Calculated properties

| formula | symmetry | case | method | electronic density of states near the Fermi level (within about 0.4 eV) [states/eV per atom] |
|---|---|---|---|---|
| In6N5P | P3m1 | Sn substituting for In (site 6 of 6), 16.7% Sn | revPBE | 0.151 |